DFT results

According to transition-state theory on HSE06-D3(BJ)//r2SCAN+rVV10, the reaction C6H6N* + H2O → aniline + OH* at a full inhibitor layer of aniline (bound by aniline + OH* → C6H6N* + H2O; 4.2 per nm²) on a-HfO₂ (6.7 OH/nm²) (1.19 nm² supercell, gas pressure 10 Pa) (remark: r2SCAN+rVV10 missed its lab check on layers' densities and losses; a higher saddle may lie on the way; one patch of a glass that a learned potential made; the loss may only thin the layer) has a log10 of the net turnover frequency in s⁻¹ at 150 °C, neglecting competing reactions of 2.2, a log10 of the net turnover frequency in s⁻¹ at 250 °C, neglecting competing reactions of 1.9, a log10 of the net turnover frequency in s⁻¹ at 350 °C, neglecting competing reactions of 1.7 and a log10 of the net turnover frequency in s⁻¹ at 450 °C, neglecting competing reactions of 1.6.